Calculated properties

Formula, Space group, System, Method, Result
RuMgCa2O6, No. 12, "lithium atom occupying a magnesium lattice site, site fraction 1/4", r²SCAN, lattice parameter a 9.349 Å; unit cell dimension b 5.428 Å; lattice parameter c 5.475 Å; average nearest-neighbor distance at the 6-coordinate dopant site 2.058 Å; volumetric strain based on volume per atom -0.439 %
MgK2C2O6, No. 166, "silver atom occupying a magnesium lattice site, site fraction 1/4", HSE, calculated max. energy gap near EF 5.132 eV; calculated energy separation between the highest filled and lowest empty states 0.530 eV; total spin magnetic moment of the cell 1 Bohr magnetons; maximum atom-resolved spin moment 0.517 Bohr magnetons